{"compound": "Mo(111) with adsorbed Mo(CH3)Cl3", "method": "r²SCAN+rVV10//rev-vdW-DF2", "remark": "the same calculation in rev-vdW-DF2 missed its lab check; some starts fell apart, so it may be short-lived", "formation energy (against Mo(s), CH4(g), HCl(g) and H2(g)) [eV]": -6.12}
{"compound": "SiH2OC(CF3)(CHC(CF3)(O))_ad → hfac_ad + SiH2_ad at the ruthenium (0001) surface", "system": "hfac: hexafluoroacetylacetonate", "method": "harmonic transition-state theory on r²SCAN+rVV10//rev-vdW-DF2", "remark": "the same calculation in rev-vdW-DF2 missed its lab check on barriers", "log10 of the forward rate constant in s⁻¹ (200 °C)": 8.6, "log10 of the forward rate constant in s⁻¹ (300 °C)": 9.4, "log10 of the forward rate constant in s⁻¹ (400 °C)": 10.0, "log10 of the backward rate constant in s⁻¹ (300 °C, per site at unit coverages)": 8.1}
{"compound": "O-deficient site (V_O) with 2 H added, close to the a-HfO2/a-In2O3 interface", "system": "0.6 angstroms inside the In2O3 (amorphous) from interface 1", "method": "r2SCAN", "remark": "one site in one model; one charge is only metastable; the glass itself may hold the carrier; the passivant doesn't stay bonded at the defect; includes a wider rearrangement of the stack; the same calculation in HSE06 missed its lab check", "transition level above valence band of amorphous In2O3 (+4/+2) [eV]": 2.08}
{"compound": "β-Si3N4(0001) with NH2 and NH coverages of 6.0 and 6.0 nm⁻²", "system": "band of the umbrella of CH3 bonded to Si (2 modes per cell) at the reacting site after the step N-H* + SiMe3Cl → N-SiMe2Cl* + CH4, 1.5 nm² supercell", "method": "r²SCAN+rVV10", "remark": "not checked against measurements; the product may have lower forms", "infrared intensity (per cell, field normal to the surface) [km/mol]": 11}